Computed values

The (001) surface of ScPdSi (Pnma) (3.7 Å film) was studied in r2SCAN+SOC, where its DOS within ~0.2 eV of E_F equals 0.732 states/eV per atom. Within MACE-MPA-0 (machine-learned potential), CaSiO3 (Cmcm) is found to have a bulk modulus B of 187 GPa. When CaSiO3 (perovskite, Pm-3m) is measured, the bulk modulus is 232 GPa (298 K, isothermal). Within BEEF-vdW, Sn on the vanadium site in 1T-VSe2 (P-3m1, no. 164) (1 in 9) (remark: not the ground state; doubtful) is found to have an energy of substitution of 1.90 eV. Cu on the Pd site (5-fold site) in Y2Pd3ZnSi4 (P-4m2, no. 115) (1 in 12) was studied in DFT-r2SCAN, where its lattice constant a equals 4.064 Å, its unit-cell edge length c equals 10.25 Å, its average nearest-neighbor distance at the 5-coordinate dopant site equals 2.352 Å and its relative variation of the volume per atom equals -0.683 %. Within DFT (LDA), a (101) slab of CdO (I4/mcm, no. 140) (8.0 Å film) is found to have a conduction band minimum below the vacuum level of 5.15 eV. Within DFT (LDA), the (11-20) surface of PtPdSi4 (R-3m) (8.2 Å film) is found to have a work function Φ of 4.78 eV. A (001) slab of ullmannite-type IrBiSe (9.4 Å film) was studied in HSE12s+SOC, where its conduction band minimum below the vacuum level equals 4.41 eV. Ca4Ag4Te4I3Cl (Cm) was studied in rev-vdW-DF2, where its atomic volume equals 31.3 A^3/atom. Pb on the In site in RaIn2P2 (P63/mmc, no. 194) (1 in 12) was studied in DFT-r2SCAN (remark: doubtful), where its energy of substitution equals 1.15 eV. Within MACE-MPA-0 (machine-learned potential), a (110) slab of VSnO4 (I41md, no. 109) (6.9 Å film) is found to have a surface energy of 0.89 J m⁻². Within SOGGA, Y5TaNbO12 (C2, no. 5) (remark: doubtful: it includes the strain energy of another functional's geometry) is found to have a heat of formation of -3.37 eV/atom. A neutral Mo antisite on the W site (site 1 of 3) in TaW3MoN5 (P3m1, no. 156) (40-atom cell, from the pure elements) was studied in DFT-HSE06 (remark: doubtful: it includes the strain energy of another functional's geometry), where its defect formation energy equals -0.49 eV. Within DFT (LDA), a (11-20) slab of IrCo2Ni (P-6m2, no. 187) (5.2 Å film) (remark: doubtful: it includes the strain energy of another functional's geometry) is found to have a surface energy of 3.39 J m⁻². Hf on the Sr site (next to 2 Mg and 5 Zn) in ordered SrMg0.25Zn0.75 (Pmm2, no. 25) (1 in 16) was studied in WC, where its DOS within ~0.4 eV of E_F equals 0.849 states/eV per atom. The (001) surface of IrSiTe (P21/c) (5.8 Å film) was studied in DFT-r2SCAN, where its surface energy equals 1.07 J m⁻². Ba2SrMg3O6 (C2) was studied in mBEEF, where its computed band-gap energy equals 4.10 eV. The (010) surface of RbAu2PSe4 (I222) (16.0 Å film) was studied in DFT-HSE06, where its conduction band minimum below the vacuum level equals 3.28 eV. Within DFT-PBEsol, the (110) surface of HgGeSb2 (I-42d) (4.5 Å film) is found to have a computed direct band gap of 0.481 eV. The (110) surface of AuAg3 (Cmcm) (9.9 Å film) was studied in SevenNet-l3i5 (machine-learned potential), where its surface energy equals 0.96 J m⁻². Fr2TlRhF6 (Fm-3m, no. 225) was studied in DFT-HSE06, where its computed direct band gap equals 4.333 eV. LiMgSc8Ag2Zn4 (P2/m) was studied in MACE-MPA-0 (machine-learned potential), where its bulk modulus B equals 61 GPa. Within HSE06+D3, an ultrathin sheet of SnPt3S2Se6 (Pm, no. 6) (1 layer) is found to have a computed band-gap energy of 1.69 eV. Neutral interstitial Si in Ca2Pt3PdSi4 (C222, no. 21) (30-atom cell) was studied in r2SCAN+SOC, where its DOS within ~0.4 eV of E_F equals 0.348 states/eV per atom. Within DFT (LDA), a neutral V vacancy (site 1 of 3) in TiV3In2C2 (P3m1) (32-atom cell) is found to have a DOS within ~0.4 eV of E_F of 0.601 states/eV per atom.